First-principles data

## intact Si–O bond near the interface between SiO2 and Si(001), 0.7 Å into the amorphous SiO2 from interface 1, total charge 0, reaction: among the atoms of Si-O + HF, a step that breaks F-H and forms Si-F and O-H
r2SCAN + transition-state theory with a kT/h prefactor results
remark: one path at one site in one model; a more direct path may be much lower; the reactants have a lower arrangement; not checked against measurements
decadic logarithm of the forward rate constant in 1/s, corrected for zero-point energy, at 125 °C: 2.4
decadic logarithm of the forward rate constant in 1/s, corrected for zero-point energy, at 400 °C: 6.9

## intact Si–O bond close to the SiO2/polar-face 4H-SiC interface in model 3, 0.2 Å into the amorphous SiO2 from interface 1, the Si face, (0001), of 4H-SiC against SiO2, total charge 0, reaction: Si-O + NH3 → Si-NH2 + H-O
RPBE + transition-state theory with a kT/h prefactor results
remark: one path at one site in one model; the bonds that change differ from those named; not checked against measurements
decadic logarithm of the forward rate constant in 1/s, corrected for zero-point energy, at 125 °C: -10.2
decadic logarithm of the forward rate constant in 1/s, corrected for zero-point energy, at 400 °C: -0.5
base-10 logarithm of the reverse rate constant (s⁻¹) including zero-point energy at 125 °C: -1.2
base-10 logarithm of the reverse rate constant (s⁻¹) including zero-point energy at 400 °C: 4.8

## a Si dangling bond (backed by two Si and one O) near the interface of HfSiO4 on Si(001), 0.6 Å into the Si from interface 2, the lower (001) face of Si against HfSiO4, total charge 0, reaction: Si-F + H2O → Si-OH + HF
HSE06 + transition-state theory with a kT/h prefactor results
remark: one path at one site in one model; not checked against measurements
decadic logarithm of the forward rate constant in 1/s, corrected for zero-point energy, at 125 °C: -10.4
decadic logarithm of the forward rate constant in 1/s, corrected for zero-point energy, at 400 °C: -0.6
base-10 logarithm of the reverse rate constant (s⁻¹) including zero-point energy at 125 °C: 0.4
base-10 logarithm of the reverse rate constant (s⁻¹) including zero-point energy at 400 °C: 5.7

## regular Al-O bond near the interface of Al2O3 on Si(001), 1.8 Å into the amorphous Al2O3 from interface 1, the upper (001) face of Si against Al2O3, total charge 0, reaction: Al-O + H2 → Al-H + H-O
HISS + transition-state theory with a kT/h prefactor results
remark: one path at one site in one model; not checked against measurements
decadic logarithm of the forward rate constant in 1/s, corrected for zero-point energy, at 125 °C: -5.1
decadic logarithm of the forward rate constant in 1/s, corrected for zero-point energy, at 400 °C: 2.5
base-10 logarithm of the reverse rate constant (s⁻¹) including zero-point energy at 125 °C: 6.9
base-10 logarithm of the reverse rate constant (s⁻¹) including zero-point energy at 400 °C: 9.6

## regular O site near the amorphous Al2O3/SnO(001) interface, 3.8 Å into the amorphous Al2O3 from interface 2, total charge +1, reaction: O-H → H on another O, sought towards the channel's middle
r2SCAN+rVV10 + transition-state theory with a kT/h prefactor results
remark: one path at one site in one model; not checked against measurements
decadic logarithm of the forward rate constant in 1/s, corrected for zero-point energy, at 125 °C: 1.2
decadic logarithm of the forward rate constant in 1/s, corrected for zero-point energy, at 400 °C: 6.2
base-10 logarithm of the reverse rate constant (s⁻¹) including zero-point energy at 125 °C: -2.5
base-10 logarithm of the reverse rate constant (s⁻¹) including zero-point energy at 400 °C: 4.0

## a Si dangling bond (backed by three Si) near the interface of SiO2 on Si0.75Ge0.25(001) strained to Si, 0.8 Å into the Si0.75Ge0.25 from interface 2, total charge 0, reaction: Si-H + NH3 → Si-NH2 + H2
HISS + transition-state theory with a kT/h prefactor results
remark: one path at one site in one model; not checked against measurements
decadic logarithm of the forward rate constant in 1/s, corrected for zero-point energy, at 125 °C: 0.4
decadic logarithm of the forward rate constant in 1/s, corrected for zero-point energy, at 400 °C: 5.7
base-10 logarithm of the reverse rate constant (s⁻¹) including zero-point energy at 125 °C: 0.0
base-10 logarithm of the reverse rate constant (s⁻¹) including zero-point energy at 400 °C: 5.5